tantalum diboride (TaB$_2$) in P6/mmm, #191, vacancy-mediated migration of Bi, substituting for Ta, as a complex with a vacant Ta site / r²SCAN (remark: this method missed its lab check; the ideal crystal is unstable in this method) / activation energy of diffusion at a fixed vacancy concentration 5.45 eV
volume diffusion of phosphorus in copper / RPBE (remark: the same calculation in r2SCAN missed its lab check) / migration barrier of the pair of substitutional P and a vacancy on Cu sites 0.51 eV / migration barrier of the P interstitial or interstitialcy 0.55 eV
MoO$_2$Cl$_2$/Mo$_3$Si(110) (Si termination, N(CH$_3$)$_2$ precoverage 3.7 nm⁻²), surface cell area 1.35 nm² / r2SCAN+rVV10//rev-vdW-DF2 (remark: the same calculation in rev-vdW-DF2 missed its lab check on clean surfaces; the layer rearranges into a higher form than its reference, and a lower one may exist; it may split as it lands; the search may have missed a lower arrangement of the layer) / change in adsorption energy from the clean surface (positive if weaker) 0.13 eV
amorphous In-Ga-Zn oxide (In:Ga:Zn = 10:1:1), In atom (bonded to 6 O; 3.41 Å from the defect) at interstitial H (charge -1; as H on metal; nearest metals Zn at 1.8 Å, In at 1.9 Å, In at 2.9 Å, In at 3.3 Å and In at 3.4 Å) / HSE06 on r2SCAN geometries (remark: such values missed their lab check, which had only other elements; a learned potential made the glass; the structure isn't a minimum in HSE06; usually not the lowest form at this charge) / quadrupole coupling C_Q of ¹¹⁵In -211 MHz
rhombohedral perovskite lanthanum aluminate, H–Ca defect pair (H$_\text{i}$–Ca$_\text{La}$), charge 0, C1 symmetry, local vibrational mode: the 3rd highest of 3, a bend or wag of H across its bond to O / r²SCAN / share of the mode's kinetic energy (on the defect's H) 0.90 / share of the mode's kinetic energy (on an O 0.99 Å from the defect's H) 0.02 / angle of the motion from the c axis (for the defect's H) 52 degrees
rock salt magnesium oxide, Pd-on-Mg substitution (Pd$_\text{Mg}$), N↑ − N↓ equivalent to 0 μB at q = +2 and 1 μB at q = +1 / r²SCAN (remark: such values missed their lab check) / relaxation energy (charge +2, from the geometry of charge +1) 1.24 eV / Huang Rhys factor (charge +2, from the geometry of charge +1) 17 / effective phonon energy (charge +2, along the +2/+1 configuration coordinate) 65 meV / relaxation energy (charge +1, from the geometry of charge +2) 1.40 eV / Huang Rhys factor (charge +1, from the geometry of charge +2) 20 / effective phonon energy (charge +1, along the +2/+1 configuration coordinate) 65 meV
ordered Ga$_{0.75}$Al$_{0.25}$P in P$\bar{4}$3m, #215, F interstitial defect (F$_\text{i}$), chemically ordered alloy / HSE06 / distance from the F atom to its nearest neighbour, P (charge +1) 1.74 Å / distance from the F atom to its nearest neighbour, Al (charge -1) 1.85 Å
vacuum-separated HfO$_2$ (111) slab containing 5 cation planes and constructed from the nonpolar orthorhombic structure (space group Pbcn), 4.9 × 5.7 × 5.2 Å cell setting, -3% equibiaxial strain, adsorbate-free / r2SCAN+rVV10 (remark: not checked against measurements; it may have no barrier to the lower form; only metastable) / effective coordination number in cation layer 1 (counted from the face with the higher vacuum level) 5.2 / effective coordination number in cation layer 2 (counted from the face with the higher vacuum level) 5.9 / effective coordination number in cation layer 3 (counted from the face with the higher vacuum level) 6.2 / effective coordination number in cation layer 4 (counted from the face with the higher vacuum level) 6.4 / effective coordination number in cation layer 5 (counted from the face with the higher vacuum level) 5.4
gas-phase ion-pair formation e⁻ + Te(NH2)(NEt2) → Te(NEt2)⁺ + NH2⁻ + e⁻ / r2SCAN-D4//ωB97X-D3(BJ) (remark: not checked against measurements; a ground state's spin is unsure) / thermochemical threshold energy at 0 K 8.66 eV
Ru in P63/mmc, randomly placed Cu atoms on Ru sites, 12.0 per 100 lattice sites, atoms at rest, averaged over directions / LDA + Kubo-Greenwood on PBEsol geometries / residual resistivity 48.2 μΩ cm / residual resistivity per defect concentration 4.0 μΩ cm per % of sites
amorphous MgSiO3, reaction Mg-O + H2 → Mg-H + H-O of one molecule with one Mg-O bond, at the bond with the lowest transition state found / PBE0-D3(BJ) on r2SCAN+rVV10 geometries (remark: barely checked against measurements; a learned potential made the glass; probably about 0.2 eV too low, to judge by coupled cluster on molecules; the search is unsure in glasses with a metal; a higher saddle may lie on the way) / activation barrier (from the molecule's lowest state beside the bond) 0.75 eV
reaction Ni(Me-amd)2* → Ni(CH3NC(CH3)NCH2)(Me-amd)* + H* on Ni/Si-terminated NiSi(111) precovered with 5.2 Cl per nm², 1.54 nm² cell, Me-amd: N,N'-dimethylacetamidinate / harmonic transition-state theory on optB88-vdW//rev-vdW-DF2 (remark: the same calculation in rev-vdW-DF2 missed its lab check on clean surfaces' barriers; the layer rearranges into a higher form than its reference, and a lower one may exist; the search may have missed a lower arrangement of the layer; may be too fast, as any rise to the separated fragments isn't counted) / log10 of the forward rate constant in s⁻¹ (200 °C) 1.8 / log10 of the forward rate constant in s⁻¹ (300 °C) 3.8 / log10 of the forward rate constant in s⁻¹ (400 °C) 5.1 / log10 of the reaction probability per collision from the gas (300 °C, if the layer doesn't block it) 0.0